DFT results

In2GaAsSb2 (P3m1)
functional: PET-OMat-S (machine-learned potential)
bulk modulus K: 41 GPa

GaB3N2As2 (P3m1)
functional: GFN1-xTB (tight binding)
bulk modulus K: 161 GPa

ZnCd2MgTe4 (P3m1)
functional: MACE-MPA-0+D3(BJ) (machine-learned potential)
bulk modulus K: 42 GPa

simple cubic Ge (Pm-3m)
functional: DFT (PBE)
bulk modulus K: 68 GPa
lab value: Ge (Fd-3m): bulk modulus 77 GPa (experimental reference value)

InF3 (Pm-3m), in the ScF3 lattice
functional: DFT (PBE)
bulk modulus K: 128 GPa

Sn2RbAsBr2 (P-6m2)
functional: DFT (PBEsol)
bulk modulus K: 31 GPa

AlAuO2 (R-3m)
functional: DFT (PBE)
bulk modulus K: 170 GPa

MgBaAg2P2O8 (P-3m1)
functional: DFT (PBEsol)
bulk modulus K: 100 GPa

TaTiSi2 (P4/mmm)
functional: DFT (PBEsol)
bulk modulus K: 147 GPa

ordered Ge0.75Sn0.25 (Cm)
functional: DFT (PBE)
bulk modulus K: 51 GPa

GaIn2P3 (Imm2)
functional: DFT (PBEsol)
bulk modulus K: 72 GPa

VBiO4 (Cmmm)
functional: PET-OMAD-S (machine-learned potential)
bulk modulus K: 157 GPa
lab value: VBiO4 (C2/c): bulk modulus 150 GPa

VZn2Al (P4/mmm)
functional: PET-MAD-S 1.6 (machine-learned potential)
bulk modulus K: 120 GPa

Sn3STe2 (P-3m1), in the Pb3STe2 lattice
functional: DFT (PBE)
bulk modulus K: 31 GPa

CoMo3 (P4/mmm)
functional: PET-OMat-S (machine-learned potential)
bulk modulus K: 230 GPa

LaCaBi (I4/mmm)
functional: SevenNet-0 (machine-learned potential)
bulk modulus K: 33 GPa